First-principles data

## clean tungsten (110) surface, reaction Mo(cht)(CO)3 → C10H7MoO3* + H* (by C-H scission; Mo(cht)(CO)3 = tricarbonyl(cycloheptatriene)molybdenum) at a full inhibitor layer of trimethoxy(propyl)silane (bound by Si(nPr)(OMe)3 → SiC5H13O2* + CH2O* + ½ H2; 2.0 per nm²), 1.48 nm² surface unit cell
r²SCAN+rVV10 results
remark: not checked against measurements; a product has no bond to the surface, and might desorb; the inhibitors move aside, over an unknown barrier
reaction energy with the products still adsorbed, referenced to the separated reactants: -0.57 eV

## a-HfO2 with an OH site density of 6.7 sites/nm², reaction O-H* + HfCl4 → O-HfCl3* + HCl at a full inhibitor layer of pyrrole (bound by pyrrole + OH* → C4H4N* + H2O; 3.3 per nm²), 1.19 nm² surface unit cell
HSE06-D3(BJ)//r²SCAN+rVV10 results
remark: not checked against measurements; one patch of a glass that a learned potential made
reaction energy from the separated reactants to the separated products: -0.46 eV